Calculated properties

Calculations on a Sn-on-Sb substitution in B3 AlSb with DD-RSH-CAM yield a nearest-neighbor Sn-Al distance (charge state 0) of 2.63 Å and a Sn displacement from the ideal lattice site, charge state 0 of 0.06 Å.